Be3ZnSe4 [P-43m] | PBEsol+D3(BJ) (remark: doubtful: it includes the strain energy of another functional's geometry) | mixing energy relative to ZnSe and BeSe in the F-43m structure: 6.365 meV per atom